We ran WC on ordered GeS$_{0.5}$Te$_{0.5}$ in No. 8 and found that its theoretical band gap is 0.4 eV.
When Cs2WO4 in I-42m is calculated with r2SCAN (remark: without LO-TO splitting), the highest optical phonon frequency at Γ is 934 cm-1.
When SbGaS$_3$ in No. 161 is calculated with r2SCAN (remark: doubtful), the static relative permittivity is 33.
We ran r2SCAN on B2 caesium hydride (remark: without LO-TO splitting) and found that its highest optical phonon frequency at Γ is 351 cm-1.
We ran PBEsol on Ca$_3$GaN$_3$ in No. 123 and found that its second-order elastic constant C$_{33}$ is 152.6 GPa, its second-order elastic constant C$_{44}$ is 36.79 GPa, its VRH Poisson's ratio is 0.256, its isotropic aggregate V$_P$ is 6.316 km s⁻¹, its v$_t$ (polycrystal) is 3.617 km s⁻¹ and its elastic Debye temperature θ$_D$ is 476.9 K.
When HfZr3N in Pm-3m is calculated with LDA, the enthalpy of formation is -0.9 eV atom⁻¹.
When Ag$_2$GeTe$_2$S in No. 36 is calculated with r2SCAN, the wavenumber of the lowest-lying optical phonon at the Brillouin zone centre (negative if imaginary) is 22.81 cm-1.
When AgIr$_2$CuAl$_4$ in No. 99 is calculated with r2SCAN, the basal-plane resistivity due to electron-phonon scattering at 300 K is 16.34 μΩ-cm, the c-axis resistivity due to electron-phonon scattering at 300 K is 11.22 μΩ-cm, the e-ph coupling constant is 0.291 and the mean free path l$_e$ of conduction electrons at 300 K is 16.03 nm.
When B2 PdAl in No. 221 (+1.2% biaxial strain in the (001) plane) is calculated with HISS (remark: doubtful: the k-mesh, or the interpolation on it, may be too coarse), the energy difference ΔE with respect to the unstrained lattice is 2.991 meV atom⁻¹ and the mean biaxial stress (tension positive) is 2.694 GPa.
We ran HSE06 on Ti$_2$CSi in No. 26 and found that its atomic volume is 12 Å³ per atom.
When ε-Cu$_3$Sn in No. 59 (+0.8% biaxial strain in the (001) plane) is calculated with PBEsol, the wavenumber of the lowest-lying optical phonon at the Brillouin zone centre (negative if imaginary) is 94.04 cm-1.
When YSc$_2$InN$_4$ in No. 65 is calculated with r2SCAN (remark: without LO-TO splitting), the highest optical phonon frequency at Γ is 634 cm-1.